Computed values

Calculations on ordered Sn0.5Ge0.5O2 (001) [#14] (9.8 Å slab) with GGA-PBEsol yield a calculated band gap of 0.9 eV. Calculations on Ti5MoN6 (100) [#12] (8.9 Å slab) with BLYP yield a vacuum work function of 2.8 eV.